trigonal HgGeS [#156]
functional: optB86b-vdW
incompressibility: 23 GPa

LuBr2Cl [P1]
functional: rVV10
incompressibility: 15 GPa